Simulation summary

- monoclinic NbV2S6 (Cm): DFT-PBEsol (remark: doubtful: it includes the strain energy of another functional's geometry) ΔE_mix vs. R3m NbS2 and R3m VS2 14.22 meV per atom